Calculated properties

binary-encounter-Bethe (BEB) theory on G0W0 levels//ωB97X-D3(BJ) predicts that gaseous NbF4(OtBu) (name: (tert-butoxo)tetrafluoroniobium) (remark: not checked against measurements) has a total electron-impact ionization cross section at 200 eV of 17.7 Å², a total electron-impact ionization cross section at 500 eV of 11.1 Å² and a total electron-impact ionization cross section at 1000 eV of 6.95 Å².
r2SCAN+rVV10 + transition-state theory with a kT/h prefactor predicts that a Ge DB backed by three O atoms near the Ge(001)/GeO₂ interface (3.7 Å into the amorphous GeO2 from interface 2, total charge 0, reaction: Ge-H + NH3 → Ge-NH2 + H2) (remark: one path at one site in one model; the bonds that change differ from those named; more than one step, with one saddle converged; not checked against measurements) has a log10 of the zero-point-corrected forward rate per second (at 125 °C) of -1.8 and a log10 of the zero-point-corrected forward rate per second (at 400 °C) of 4.4.
r2SCAN+rVV10 gives polar orthorhombic (Pca21) HfO2 with Ga on 9.38% of the cation sites and V on 9.38% of the cation sites (stress-free, one quasi-random Hf26Ga3V3O64 cell) a mean static permittivity (at fixed strain) of 30.0, a static permittivity along the long axis a (at fixed strain) of 28.3, a static permittivity along b (at fixed strain) of 29.1 and a static permittivity along the polar axis c (at fixed strain) of 32.7.
r2SCAN+rVV10 gives the short-circuited Mo(110)/Pca2_1-Hf₀.₅Zr₀.₅O₂(001)/Mo(110) heterostructure (8 cation planes thick, ordered alloy, bcc Mo strained to fit the film, single domain, polarization counted from cubic fluorite, with Sn in place of all the outermost cations at its top interface, polarized away from the top interface, at the interface that the polarization points away from) (remark: not checked against measurements; an interface reacted) an areal density of contacts from the film's O to the electrode's Mo of 21.5 per nm², a shortest length of contacts from the film's O to the electrode's Mo of 1.98 Å, a mean length of contacts from the film's O to the electrode's Mo of 2.09 Å, an areal density of contacts from the film's Sn to the electrode's Mo of 16.4 per nm², a shortest length of contacts from the film's Sn to the electrode's Mo of 2.81 Å and a mean length of contacts from the film's Sn to the electrode's Mo of 3.20 Å.
optB88-vdW//rev-vdW-DF2 predicts that the dissociation of adsorbed SiH₄ into adsorbed SiH₃ and adsorbed H on the Si-terminated (111) surface of CoSi₂ precovered with 2.7 cyclopentadienyl (Cp) per nm² (1.49 nm² cell) (remark: the same calculation in rev-vdW-DF2 missed its lab check on clean surfaces' barriers; the barrier may be too high, as the path starts above the reactants' lowest state; the layer rearranges into a higher form than its reference, and a lower one may exist; the search may have missed a lower arrangement of the layer; the saddle is mainly another motion than the bond's breaking) has an activation barrier from the adsorbed reactant of 0.45 eV, a reverse activation barrier from the separately adsorbed products of 1.16 eV and an energy of the transition state relative to the gas-phase reactant of 0.13 eV.
DD-r2SCAN predicts that Ge on Zr's site next to Ge on Zr's site in monoclinic ZrO2 (space group P21/c) (in its lowest form at each charge) (remark: not checked against measurements) has a lowest principal value of the elastic dipole (positive if it expands the crystal) (charge 0) of -20.7 eV, a middle principal value of the elastic dipole (positive if it expands the crystal) (charge 0) of -12.3 eV and a highest principal value of the elastic dipole (positive if it expands the crystal) (charge 0) of 3.0 eV.
DFT-r2SCAN gives V_O defect in the interface region of a-ZrO₂ on a-Al₂O₃ (0.6 Å into the amorphous ZrO2 from interface 1, total charge 0, reaction: the O vacancy + H2 → 2 H on its cations) (remark: one path at one site in one model; the H2 is bound to the site; an end point may not be fully relaxed; more than one step, with one saddle converged; not checked against measurements) an energy of the transition state relative to the neutral site alone and H2 in the gas of 0.49 eV.
PBE0-D3(BJ)//ωB97X-D3(BJ) gives the gas-phase dissociative electron attachment e⁻ + ScCl3(PMe3) → ScCl2(PMe3)⁻ + Cl (remark: not checked against measurements) a thermochemical threshold energy at 0 K of 4.83 eV.
DFT-r2SCAN predicts that Hf_Ga-N_O in beta-Ga₂O₃ (space group C2/m) (charge 0, on the O site with 4 Ga at 1.87 to 2.07 Å and the Ga site with 6 O at 1.94 to 2.07 Å, atom: Hf with 5 O at 2.01 to 2.19 Å and 1 N at 2.10 Å, part of the defect) has a Bader charge of Hf (ground state) of 2.61 e.
RPBE on r2SCAN geometries gives a single interstitial Sn atom in a-W₅₀Si₂₀N₃₀ (relaxed from the largest voids, mean over sites) (remark: not checked against measurements; a learned potential made the glass) a solution energy (against bulk Sn) of 1.79 eV.
DFT-PBEsol gives Zn at the Cu Σ11 (332) symmetric tilt GB with [11̄0] tilt axis (fcc) (one solute atom per 1.20 nm²) (remark: the same calculation in r2SCAN missed its lab check) a segregation energy from a substitutional site in bulk Cu (negative if bound) (most stable site) of -0.14 eV.
DFT-r2SCAN gives an H atom (neighbours Zn at 1.65 Å (which has 3 O), Zn at 1.72 Å (3 O); nearest O at 2.84 and 2.85 Å) at interstitial H (charge -1; as H on metal; nearest metals Zn at 1.7 Å, Zn at 1.7 Å, Zn at 3.2 Å, Ga at 3.3 Å and Ga at 3.3 Å) in amorphous Ga-Zn oxide (Ga:Zn = 1:1) (remark: such values missed their lab check, which had only other elements; a learned potential made the glass; usually not the lowest form at this charge) a quadrupole coupling C_Q of ²H of 0.058 MHz and a field-gradient asymmetry η of 0.51.
PBEsol ΔSCF on r2SCAN+rVV10 geometries gives an O atom (bonded to H and C; donating an H bond to N, donating an H bond to O) of intact adsorbed acetylacetone (enol) on amino-functionalized (001) facet of monoclinic-phase HfO₂, carrying 3.8 NH₂ bridges and 3.8 OH bridges per nm² (coverage 0.95 per nm²) (remark: not checked against measurements; the surface is metastable, as it has a lower form; at best metastable, as a reacted form is lower) a core-level O 1s binding-energy shift (relative to O bonded to H and C in gaseous Hacac) of -0.18 eV.
r2SCAN with semicore states predicts that an O atom (bonded to 1 In and 2 Ga at 1.85 to 2.13 Å) in non-crystalline In–Ga–Zn oxide with [In]:[Ga]:[Zn] = 2:3:1 (defect-free, quenched sample 8) (remark: such values missed their lab check; a learned potential made the glass) has a quadrupole coupling C_Q of ¹⁷O of 5.26 MHz.
ωB97M-V//r2SCAN+rVV10 predicts that the reaction O-Al(OiPr)2* + H2O → O-Al(OH)(OiPr)* + iPrOH (co-reactant's ligand exchange; following O-H* + Al(OiPr)3 → O-Al(OiPr)2* + iPrOH; the grafted Al is bonded to one O and two OH of the surface) on hydroxylated α-Al2O3(0001), with 15.3 bridging OH per nm² (1.37 nm² cell) (remark: not checked against measurements) has an adsorption energy before reaction (negative if bound) of -0.69 eV, a reaction energy (from the separated reactants to the separated products) of 0.17 eV, a reaction energy (from the separated reactants to the separated products, at the best site found) of 0.09 eV, a reaction energy (from the separated reactants to the adsorbed products, before desorption) of -0.37 eV and a desorption energy of the gaseous product of 0.54 eV.
r2SCAN+rVV10 gives initially clean GaN(101̄0) with 3.0 nm⁻² of N replaced, each by 3 F (0.99 nm² cell) a number of broken back bonds in the cell of 0.
DFT-r2SCAN gives an Ir_Sn center in rutile SnO₂ (net spin 2 μB at charge +1 and 1 μB at charge 0) (remark: this method missed its lab check) a transition level above valence band (+1/0) of 1.13 eV and a transition level below conduction band (+1/0) of 0.65 eV.
RPBE on rescaled r2SCAN geometries gives an extra He atom in amorphous WSi2 (mean over cells, without zero-point energy) (remark: not checked against measurements; for H in metallic glasses such barriers are mostly above the measured ones; a learned potential made the glass) an activation energy of permeation (per atom, from He gas) of 3.78 eV.
r2SCAN with HSE06 band edges + a polaron self-interaction correction predicts that a Be_Si center in hafnon (HfSiO₄) (remark: such peaks were too low in GaN) has an emission peak if radiative (electron capture at charge -1) of 3.87 eV.
DFT-r2SCAN gives an In atom (bonded to 4 O and 1 H; to 5 O without the defect; 1.99 Å from the defect) at an O vacancy with one H 3.7 Å away (charge -1; as H on metal; the missing O was bonded to 3 In; the metals nearest to the vacant site are In at 1.9 Å, In at 2.0 Å, In at 2.4 Å, In at 2.7 Å and Zn at 4.0 Å) in amorphous In-Zn-O with In:Zn = 5:1 (remark: not checked against measurements; a learned potential made the glass; the structure isn't a minimum in HSE06; it may ionize in a larger cell; metals trap two of the electrons, and in HSE06 such forms are almost never as stable as charge +1; without the cell's charged background, about 0.2 eV higher per unit of positive charge; with the core hole its sign may differ) an initial-state In 1s binding-energy shift (relative to its element's mean in the defect-free film) of 0.40 eV and an initial-state In 1s binding-energy shift (relative to the same atom without the defect) of 0.34 eV.
harmonic transition-state theory on rev-vdW-DF2 gives the reaction Al(EtCp)(CH3)2* → Al(CH3)2* + (EtCp)* on Al-terminated Ni2Al3(10-11) (remark: this method missed its lab check on barriers; an adsorbate's ring lies on the surface, and has nearly left its metal) a log10 of the forward rate constant in s⁻¹ (200 °C) of 10.3, a log10 of the forward rate constant in s⁻¹ (300 °C) of 10.5 and a log10 of the forward rate constant in s⁻¹ (400 °C) of 10.7.
ωB97M-V//r2SCAN+rVV10 predicts that the reaction O-H* + O-WF5* → (O)2WF4* + HF (later ligand exchange; following O-H* + WF6 → O-WF5* + HF; the grafted W is bonded to one O of the surface) on OH-terminated α-cristobalite SiO₂(101), 4.9 single SiOH/nm² (1.63 nm² cell) (remark: r2SCAN+rVV10 missed its lab check on barriers) has an activation barrier of 1.28 eV and a reverse barrier (from the adsorbed products) of 0.40 eV.
rev-vdW-DF2 gives the band of the Si-H stretch of SiH3 bonded to Si (2 modes per cell) at the reacting site after the step Si2H6(g) → Si2H5* + H* (at two bonded surface atoms (bare Si and bare Ge)) on Si(110) with adsorbed H covering the rest of the surface (1.3 nm² cell) (remark: the product may have lower forms) a harmonic wavenumber (intensity-weighted mean) of 2137 cm-1.
RPBE//r2SCAN+rVV10 predicts that the reaction Cu* + Cl* + 2 N2H4(g) → Cu vacancy + CuCl(N2H4)2(g) at a top Cu atom (originally bonded to 3 Cl) on CuCl (110) (1.60 nm² cell) (remark: not checked against measurements; the whole slab distorted, so it may not be the real surface) has an overall reaction energy per atom removed of -0.19 eV.
r2SCAN with HSE06 band edges + a polaron self-interaction correction gives a Gd_Sn center in ordered inverse spinel Zn₂SnO₄ (space group P4₁22) (in the growth that favours it most, with chemical potentials relative to the elements of -8.25 eV for Gd and -3.41 eV for Sn) (remark: the guest's 4f shell is frozen; not checked against measurements) a formation energy with Fermi level at valence band top (charge 0) of 3.36 eV.
r2SCAN+rVV10 gives a C atom (in C5MoO5; bonded to O, and to 3 Pd of the surface) of reacted Mo(CO)6 (split into C5MoO5 (on Pd) and CO (on Pd)) on adsorbate-free Pd (111) facet (coverage 0.95 per nm²) (remark: other products may be lower) a bond length C-O of 1.21 Å, a shortest bond length C-Pd (to the surface) of 2.00 Å, a longest bond length C-Pd (to the surface) of 2.07 Å and a height above the adsorbate-free surface's top heavy atom of 1.3 Å.
RPBE//rev-vdW-DF2 predicts that Al(CH₂CHCH₂) on Al-terminated NiAl(100) (remark: the same calculation in rev-vdW-DF2 missed its lab check; some starts fell apart, so it may be short-lived) has a formation energy (against Al(s), CH4(g) and H2(g)) of 2.77 eV.
PBEsol ΔSCF on r2SCAN+rVV10 geometries gives a C atom (in C2H6Ga; bonded to 3 H and Ga; one of 2 alike) of the adsorbed product of the step O-H* + GaMe3 → O-GaMe2* + CH4 on dimerized Ge(100) (2×1) fully covered by OH/H pairs, one per dimer, with the OH groups in line along one side of the row (coverage 0.78 per nm²) (remark: not checked against measurements; the product may have lower forms) a core-level C 1s binding-energy shift (relative to C bonded to 3 H and Ga in gaseous GaMe3) of -1.27 eV.
DFT-r2SCAN predicts that a threefold-coordinated Si with two O and one Si neighbours and an unpaired dangling bond, near the SiO₂/Si(111) interface (1.4 Å into the amorphous SiO2 from interface 1, total charge +1, reaction: Si-H + H in a bond of the channel → bare Si + H2) (remark: one path at one site in one model; the same calculation in HSE06 missed its lab check) has an energy of the transition state relative to the neutral dangling bond alone, H2 in the gas and a hole at the valence edge of Si of 0.55 eV and an energy of the final state relative to the neutral dangling bond alone, H2 in the gas and a hole at the valence edge of Si of -0.44 eV.
CCSD(T)//ωB97X-D3(BJ) predicts that the gas-phase dissociative ionization e⁻ + YCl3(NHMe2) → YCl3⁺ + HNMe2 + 2 e⁻ (remark: not checked against measurements) has a thermochemical threshold energy at 0 K of 12.48 eV.
r2SCAN + one-dimensional multiphonon theory with HSE06 coupling predicts that As_Si-V_Si in 4H-SiC (space group P6₃mc) (on the quasi-cubic site of Si and the quasi-cubic site of Si, net spin 2 μB at charge -1 and 1 μB at charge -2) (remark: the spin is unsure; from an extrapolated curve; such values missed their lab check badly, and real capture can be far faster) has a direct multiphonon capture cross-section at 300 K (electron capture at charge -1) of 3.1e-20 cm².
harmonic transition-state theory on rev-vdW-DF2 gives H transfer to the surface (Ni(CH₂CHCH₂)₂* → Ni(CH₂CHCH₂)(CH₂CCH₂)* + H*) on the Si-terminated NiSi₂(111) slab with a preadsorbed Cl layer of 7.8 atoms nm⁻² (1.15 nm² cell) (remark: this method missed its lab check on clean surfaces' barriers; it may split as it lands; the surface itself rearranges; the layer rearranges into a higher form than its reference, and a lower one may exist; may be too fast, as any rise to the separated fragments isn't counted) a log10 of the forward rate constant in s⁻¹ (200 °C) of -13.2, a log10 of the forward rate constant in s⁻¹ (300 °C) of -8.9 and a log10 of the forward rate constant in s⁻¹ (400 °C) of -5.8.